PW91 predicts that ZnGeFe4O8 (F-43m) has a magnetic moment per atom of 1.29 μB per atom.
RPBE predicts that the (100) TiNiGeSi surface (Pmn2_1) (3.9 Å film) has a work function of 4.40 eV.
PBEsol predicts that a neutral Li vacancy (site 2 of 2) in LiCdGa2 (P2/m) (24-atom cell, from the pure elements) has an E_form of 0.85 eV.
PBEsol gives the (0001) surface of Mo3InTe3 (P63/m) (6.8 Å film) a work function of 4.34 eV.